Simulation summary

r2SCAN predicts that Al diffusion along the coincidence-site-lattice interface between Mo(110) and Ti-terminated TiN(111) (commensurate 14:13 interface supercell, rotated 0.8°, TiN strained 0.2%/-2.7%) (remark: this method missed its lab check; an idealized interface; may depend on the cell's width) has an Al interstitial(cy) migration barrier along [1̄11] of 1.10 eV and an Al interstitial(cy) migration barrier along [11̄2] of 1.10 eV.

rev-vdW-DF2 predicts that the band of the Si-H stretch of SiH bonded to three Si (one mode per cell) at the reacting site after the step Ge2H6(g) → Ge2H5* + H* (at the two atoms of one dimer (bare Si and bare Si)) on Si(001)-(2×1):H surface (termination intact outside the sites involved) (lateral cell size 2.4 nm²) (remark: not checked against measurements; the product may have lower forms) has an IR intensity per cell from the dynamic dipole normal to the surface of 33 km/mol.

r2SCAN+rVV10 predicts that RuO₄ on aminated monoclinic HfO₂(001) bearing 3.8 nm⁻² bridging NH₂ and 3.8 nm⁻² bridging OH (molecular adsorption, coverage 0.95 nm⁻²) (remark: the surface is metastable, as it has a lower form) has a slab deformation energy of 0.10 eV, an adsorbate distortion energy of 0.03 eV, an interaction term of the adsorption energy, with adsorbate and surface in their deformed geometries of -0.91 eV, a ΔE_c,nl on adsorption (nonlocal dispersion term) of -0.33 eV, a zero-point energy change upon adsorption (ΔZPE) of 0.01 eV and a highest harmonic vibrational frequency of the adsorbate of 973 1/cm.

transition-state theory with Eckart tunneling on PBE0-D3(BJ)//ωB97X-D3(BJ) gives the gas-phase ligand exchange via proton transfer Ga(CH₃)₃ + (CH₃)₂NNH₂ → Ga(CH₃N(CH₃)NH)(CH₃)₂ + CH₄ (remark: the same calculation in ωB97M-V missed its lab check on rates) a log10 of the high-pressure-limit rate constant (cm³ molecule⁻¹ s⁻¹) at 100 °C of -21.5, a log10 of the high-pressure-limit rate constant (cm³ molecule⁻¹ s⁻¹) at 200 °C of -20.3, a log10 of the high-pressure-limit rate constant (cm³ molecule⁻¹ s⁻¹) at 300 °C of -19.3 and a log10 of the high-pressure-limit rate constant (cm³ molecule⁻¹ s⁻¹) at 400 °C of -18.7.

rev-vdW-DF2 predicts that atomic fluorine occupying a subsurface interstice of aluminum/rhodium-terminated RhAl(110) (8 F adatoms per cell (10.6 nm⁻²), the most weakly bound one moved to its preferred site between 2.15 and 4.3 Å deep while the rest remain adsorbed) (remark: this method missed its lab check on pure metals; the layer reconstructs the surface, and other reconstructions may be lower; metastable, as a structure with a displaced host atom lies over 1 eV lower; reference state: metastable, as a structure with another adatom moved lies lower) has a ΔE relative to on-surface F of 4.09 eV.

HSE06 gives Si on Mo's site beside a vacancy of S in free-standing monolayer 2H-MoS2 (remark: such values missed their lab check) an ε(1+/0) − E_v of 0.24 eV, a donor ionization energy (1+/0) of 1.98 eV, a (+1/0) charge transition level relative to the vacuum level of -6.13 eV, an acceptor ionization energy (0/1−) of 1.54 eV, an E_c − ε(0/1−) of 0.68 eV and a (0/-1) charge transition level relative to the vacuum level of -4.83 eV.

r2SCAN gives dissolved Li in Nb₄N₃ (I4/mmm, No. 139) (element-rich limits at μ_i = μ_i(pure element) or where a vacancy formation energy reaches zero, other compounds neglected) (remark: not checked against measurements) an equilibrium E_a for interstitial diffusion from the ground-state site, Nb-rich of 5.04 eV and an equilibrium E_a for interstitial diffusion from the ground-state site, N-rich of 6.67 eV.

LAK on r2SCAN geometries predicts that an O atom (bonded to 2 In and 1 Zn; 3.71 Å from the defect) at an O vacancy (charge +2; the missing O was bonded to 4 In; nearest metals In at 2.0 Å, In at 2.2 Å, In at 2.3 Å, In at 2.3 Å and Ga at 3.4 Å) in amorphous In-Ga-Zn oxide (In:Ga:Zn = 10:1:1) (remark: such values missed their lab check; a learned potential made the glass) has a NQCC C_Q for ¹⁷O of 5.67 MHz.